{"compound": "step SiBr* + H* → HBr* + Si* on the (110) facet of W", "method": "harmonic transition-state theory on optB88-vdW//rev-vdW-DF2", "remark": "the same calculation in rev-vdW-DF2 missed its lab check on barriers; only an estimate, as no saddle converged", "log10 of the forward rate constant in s⁻¹ (200 °C, per site at unit coverages)": -9.7, "log10 of the forward rate constant in s⁻¹ (300 °C, per site at unit coverages)": -5.6, "log10 of the forward rate constant in s⁻¹ (400 °C, per site at unit coverages)": -2.7, "log10 of the backward rate constant in s⁻¹ (300 °C, per site at unit coverages)": 7.7}
{"compound": "dissociation of adsorbed SiH4 into SiH3* and H* on Si-terminated MoSi2(112) (tetragonal phase) bearing 2.4 (CH3)3CN per nm²", "system": "1.65 nm² cell", "method": "harmonic transition-state theory on r2SCAN+rVV10//rev-vdW-DF2", "remark": "the same calculation in rev-vdW-DF2 missed its lab check on clean surfaces' barriers", "log10 of the forward rate constant in s⁻¹ (200 °C)": 0.8, "log10 of the forward rate constant in s⁻¹ (300 °C)": 2.5, "log10 of the forward rate constant in s⁻¹ (400 °C)": 3.7, "log10 of the backward rate constant in s⁻¹ (300 °C, per site at unit coverages)": -3.9, "log10 of the reaction probability per collision from the gas (300 °C, if the layer doesn't block it)": -9.3}
{"compound": "Hf(NH2)(HF)F* → Hf(NH2)F* + HF* on Hf/N-terminated HfN(100)", "method": "harmonic transition-state theory on rev-vdW-DF2", "remark": "this method missed its lab check on barriers; freeing the products takes more than this barrier; a reactant or product has no intact minimum", "log10 of the forward rate constant in s⁻¹ (200 °C)": 10.2, "log10 of the forward rate constant in s⁻¹ (300 °C)": 10.6, "log10 of the forward rate constant in s⁻¹ (400 °C)": 11.0}
{"compound": "reaction SiBrCl2* → SiCl2* + Br* on Si-terminated ZrSi2(021) (axes c < a < b)", "method": "harmonic transition-state theory on rev-vdW-DF2", "remark": "this method missed its lab check on barriers", "log10 of the forward rate constant in s⁻¹ (200 °C)": 9.8, "log10 of the forward rate constant in s⁻¹ (300 °C)": 10.3, "log10 of the forward rate constant in s⁻¹ (400 °C)": 10.6, "log10 of the backward rate constant in s⁻¹ (300 °C, per site at unit coverages)": 3.4}
{"compound": "dissociation of adsorbed MoO2I2 into adsorbed MoOI2 and O on CO-precovered Mo(321) (7.2 CO per nm²)", "system": "1.11 nm² cell", "method": "harmonic transition-state theory on rev-vdW-DF2", "remark": "this method missed its lab check on clean surfaces' barriers; the layer rearranges into a higher form than its reference, and a lower one may exist; it may split as it lands; the saddle has no imaginary mode on a rigid slab; the surface itself rearranges; may be too fast, as any rise to the separated fragments isn't counted", "log10 of the forward rate constant in s⁻¹ (200 °C)": 9.7, "log10 of the forward rate constant in s⁻¹ (300 °C)": 10.2, "log10 of the forward rate constant in s⁻¹ (400 °C)": 10.5}
{"compound": "step HfF4* + SiCl3* → HfF3* + SiCl3F* on the Si-terminated (210) facet of HfSi (axes b < c < a)", "method": "harmonic transition-state theory on r2SCAN+rVV10//rev-vdW-DF2", "remark": "the same calculation in rev-vdW-DF2 missed its lab check on barriers; further bonds break past the saddle", "log10 of the forward rate constant in s⁻¹ (200 °C, per site at unit coverages)": -9.5, "log10 of the forward rate constant in s⁻¹ (300 °C, per site at unit coverages)": -5.3, "log10 of the forward rate constant in s⁻¹ (400 °C, per site at unit coverages)": -2.4, "log10 of the backward rate constant in s⁻¹ (300 °C, per site at unit coverages)": 13.1}
{"compound": "the reaction N2H4* → 2 NH2* on Ru(0001) precovered with 2.9 tmm per nm²", "system": "1.02 nm² cell, tmm: trimethylenemethane", "method": "harmonic transition-state theory on rev-vdW-DF2", "remark": "this method missed its lab check on clean surfaces' barriers", "log10 of the forward rate constant in s⁻¹ (200 °C)": 10.1, "log10 of the forward rate constant in s⁻¹ (300 °C)": 10.7, "log10 of the forward rate constant in s⁻¹ (400 °C)": 11.1, "log10 of the backward rate constant in s⁻¹ (300 °C, per site at unit coverages)": -6.2}
{"compound": "CH2CCHC(CH2)O* → CH2CCHCCH2* + O* step on a η2-CuAl(001) slab with Al/Cu termination, Miller indices referred to axes b < c < a", "method": "harmonic transition-state theory on rev-vdW-DF2", "remark": "this method missed its lab check on barriers; a much lower path may exist", "log10 of the forward rate constant in s⁻¹ (200 °C)": -2.6, "log10 of the forward rate constant in s⁻¹ (300 °C)": 0.2, "log10 of the forward rate constant in s⁻¹ (400 °C)": 2.1, "log10 of the backward rate constant in s⁻¹ (300 °C, per site at unit coverages)": -2.5}